CrPbO₄(010) surface in Cmmm, 13.4 Å slab by vdW-DF-cx → DOS near EF (about ±0.2 eV) 0.419 states/eV per atom, spin polarization near the Fermi level 87.96 %, highest spin magnetic moment among all atomic sites 2.076 Bohr magnetons
CaF2-type NiSi₂(110) surface, 3.8 Å slab by PBEsol → surface energy σ 1.5 J m⁻²